First-principles data

With DFT (r2SCAN), we obtain for PtCoO₂ [R-3m] (-1.2% biaxial strain parallel to (0001)) an out-of-plane strain normal to (0001) of 0.532 %. Calculations on CsRbHCl [R3m] (-0.8% biaxial strain parallel to (0001)) with hybrid DFT (HSE06) yield an out-of-plane strain normal to (0001) of 0.618 %. With DFT (r2SCAN), we obtain for SrIrZn₂ [R3m] (-1.5% biaxial strain parallel to (0001)) an out-of-plane strain normal to (0001) of 0.742 %. Calculations on Ge4SSeTe2 [R3m] (-1% biaxial strain in the (0001) plane) with DFT (r2SCAN) yield an out-of-plane strain normal to (0001) of 1.595 %. Calculations on SrMgZn₂Ge₂ [P-3m1] (-0.8% biaxial strain parallel to (0001)) with DFT (r2SCAN) yield an out-of-plane strain normal to (0001) of 0.641 %. Calculations on Ti₂Ge₅C₇ [R3m] (-2.4% biaxial strain parallel to (0001)) with DFT (r2SCAN) yield an out-of-plane strain normal to (0001) of 1.048 %. With DFT (r2SCAN), we obtain for SnGeSi [P-3m1] (+3% biaxial strain parallel to (0001)) an out-of-plane strain normal to (0001) of -1.112 %. Calculations on HfPtSSe₃ [P3m1] (+3% biaxial strain parallel to (0001)) with HSE06+D3 yield an out-of-plane strain normal to (0001) of -2.773 %. Calculations on In₄GaP₂Sb₃ [R3m] (-2% biaxial strain parallel to (0001)) with DFT (r2SCAN) yield an out-of-plane strain normal to (0001) of 1.122 %. With DFT (r2SCAN), we obtain for Cd₅Sn₃Se₈ [R-3m] (-3% biaxial strain parallel to (0001)) an out-of-plane strain normal to (0001) of 3.039 %. With DFT (r2SCAN), we obtain for ZnAlAsSe [R3m] (-0.5% biaxial strain parallel to (0001)) an out-of-plane strain normal to (0001) of 0.267 %. With hybrid DFT (HSE06), we obtain for Ge₃SeTe₂ [P3m1] (-1.2% biaxial strain parallel to (0001)) an out-of-plane strain normal to (0001) of 1.504 %. With DFT (r2SCAN), we obtain for Mn2N [P63/mmc] (+2.4% biaxial strain in the (0001) plane) an out-of-plane strain normal to (0001) of -1.288 %. Calculations on Ga₂B₄As₃Sb₃ [P3m1] (+1% biaxial strain parallel to (0001)) with DFT (r2SCAN) yield an out-of-plane strain normal to (0001) of -0.308 %. Calculations on Pt2Cu3 [R-3m] (-1.2% biaxial strain in the (0001) plane) with DFT (r2SCAN) yield an out-of-plane strain normal to (0001) of 1.086 %. With DFT (r2SCAN), we obtain for Ga₂NAs [P3m1] (+0.5% biaxial strain parallel to (0001)) an out-of-plane strain normal to (0001) of -0.232 %. Calculations on VSn2S3Se3 [R3] (+1.2% biaxial strain in the (0001) plane) with r2SCAN+D3(BJ) yield an out-of-plane strain normal to (0001) of -1.132 %. Calculations on GeSi5 [P3m1] (-2.25% biaxial strain in the (0001) plane) with DFT (r2SCAN) yield an out-of-plane strain normal to (0001) of 0.921 %. With DFT (r2SCAN), we obtain for YbHgSn [P6₃mc] (+1% biaxial strain parallel to (0001)) an out-of-plane strain normal to (0001) of -0.775 %. Calculations on MgHg₃S₂Te₂ [R3m] (-1% biaxial strain parallel to (0001)) with DFT (r2SCAN) yield an out-of-plane strain normal to (0001) of 0.869 %. Calculations on NaGdSe₂ [R-3m] (-0.8% biaxial strain parallel to (0001)) with DFT-PBEsol yield an out-of-plane strain normal to (0001) of 0.662 %. Calculations on AcRhH₆ [R-3m] (-3% biaxial strain parallel to (0001)) with hybrid DFT (HSE06) yield an out-of-plane strain normal to (0001) of 2.285 %. With hybrid DFT (HSE06), we obtain for Al₆Si₅ [R-3c] (-0.8% biaxial strain parallel to (0001)) an out-of-plane strain normal to (0001) of 0.411 %. With r2SCAN+rVV10, we obtain for r-BN (+1.5% biaxial strain parallel to (0001)) an out-of-plane strain normal to (0001) of 0.088 %.